DFT results

Formula	System	Method	Remark	Result
perovskite SrTiO3 with 1 Al for Ti and 1 Ta for Ti in 4 formula units	lowest arrangement found, stress-free, space group P4/m	r2SCAN+rVV10	not checked against measurements	mean strontium–ligand distance 2.702 Å; shortest Sr bond length 2.629 Å; CN_eff(Sr) 10.9; greatest distance of any Sr atom from its ideal site 0.15 Å; mean tantalum–ligand distance 1.977 Å; shortest Ta bond length 1.977 Å
the reaction CH3C(O)CHCCH2* → CH3C(CH)O* + CH2C* on Si-terminated NiSi2(111)	-	optB88-vdW//rev-vdW-DF2	not checked against measurements	reaction energy at infinite separation of the adsorbed species 0.57 eV
the aqueous oxidation of the Si-Si bond of Si(SiH3)F2-SiH3 (a cluster model of silicon) by HOCl	3 further explicit waters, etchant at 1 mol/L, multistep oxidation	DLPNO-CCSD(T)/CBS//B3LYP-D4 plus ωB97M-V/SMD solvation	this method missed its lab check	Δ‡G at 25 °C (greatest increase from the reactants or any preceding local minimum) 68.0 kJ/mol; common logarithm of the transition-state theory (TST) rate per bond per second in 1 molar etchant at 25 °C 0.9
reaction HBr* + O* → OH* + Br* on Si-terminated hexagonal MoSi2(10-11)	-	harmonic transition-state theory on optB88-vdW//rev-vdW-DF2	the same calculation in rev-vdW-DF2 missed its lab check on barriers; the surface itself rearranges	base-10 logarithm of the per-site reverse rate constant in s⁻¹ at 300 °C and unit coverages 1.8